Calculated properties

[r2SCAN] orthorhombic Sr-Au-Al compound SrAuAl2 in Cmcm: density of states at the Fermi level = 0.36 per eV per atom
[r2SCAN+rVV10] rhombohedral La2PS in R-3m: density of states at the Fermi level = 0.36 per eV per atom
[r2SCAN] orthorhombic yttrium tungsten carbide Y3WC3 in Cmcm: density of states at the Fermi level = 0.31 per eV per atom
[r2SCAN] monoclinic rhodium telluride RhTe2 in C2/m: density of states at the Fermi level = 0.20 per eV per atom
[r2SCAN+rVV10] CrTa2Se6 in C2/m: density of states at the Fermi level = 0.26 per eV per atom
[r2SCAN] cubic lithium cobalt germanide LiCo2Ge in Fm-3m: density of states at the Fermi level = 0.33 per eV per atom
[r2SCAN] tetragonal Sc-Ru-Ir compound Sc5Ru4Ir in P4/mmm: density of states at the Fermi level = 0.59 per eV per atom
[r2SCAN] orthorhombic Mn-Ir-Al compound Mn3Ir4Al in Pmmm: density of states at the Fermi level = 0.46 per eV per atom
[r2SCAN] MgZnGa14 in Cmmm: density of states at the Fermi level = 0.36 per eV per atom
[r2SCAN] orthorhombic copper arsenide Cu5As in Cmmm: density of states at the Fermi level = 0.30 per eV per atom
[r2SCAN] tetragonal Co2Si3P in P-4m2: density of states at the Fermi level = 0.25 per eV per atom
[r2SCAN] cubic Mn-Pt-Cu-Ga compound MnPtCuGa in F-43m: density of states at the Fermi level = 0.32 per eV per atom
[r2SCAN] Cu2PdSnSe4 in I-42m: density of states at the Fermi level = 0.69 per eV per atom
[r2SCAN] tetragonal Mg-Pd-Pt compound MgPd6Pt2 in P42/mnm: density of states at the Fermi level = 1.10 per eV per atom
[r2SCAN] rhombohedral silver rhodium fluoride Ag6RhF8 in R-3m: density of states at the Fermi level = 0.20 per eV per atom
[r2SCAN] GdNiAl4 in Cmcm: density of states at the Fermi level = 0.32 per eV per atom